Q: What does HSE06 ΔSCF on r²SCAN geometries give for a strontium–oxygen divacancy (VSr–VO) in antiferrodistortive strontium titanate (charge 0, on the O site with 2 Ti at 1.96 Å and 4 Sr at 2.67 to 2.85 Å, atom: Sr with 11 O at 2.60 to 2.92 Å, 2.8 Å from the defect) (remark: such values missed their lab check, which had only other elements)?
A: The Sr 3d XPS chemical shift relative to the defect-free host is -0.09 eV.